First-principles data

Formula & Symmetry & Case & Method & Remark & Result \\
\hline
PdSeS & Pca2$_1$, orthorhombic & neutral interstitial O atom, 24-atom cell, from the pure elements & DFT (PBE) & doubtful: it includes the strain energy of another functional's geometry & formation energy 0.36 eV \\
MnO & R-3m & N substituting for O, 1 in 14 & DFT (PBEsol) & - & substitution energy 2.42 eV \\
WMoSeS$_3$ & P3m1, trigonal & - & r2SCAN+rVV10 & - & volume 18.7 Å³/atom \\
Pb$_7$S$_6$Se & C2/m, monoclinic & - & DFT (PBE) & doubtful & hole mass (harmonic mean over directions) 0.146 m_e \\
In$_2$Al$_4$AsP$_5$ & P3m1, trigonal & - & DFT (PBEsol) & - & volume 22.4 Å³/atom \\
Hf2Ti2C3N & R3m & - & DFT (PBEsol) & - & density of states within about 0.4 eV of the Fermi level 0.195 states/eV per atom \\
AgPb & Pm$\bar{3}$m, cubic & (110) facet, 15.5 Å film & DFT (PBE) & - & mean distance to the nearest neighbour 3.078 Å; distance between the film's outermost nuclei 13.41 Å; shortest distance between two atoms 3.054 Å \\
B2 CoFe & Pm-3m & (110) surface, 7.9 Å film & MEAM (force field) & - & surface energy 2.46 J/m2 \\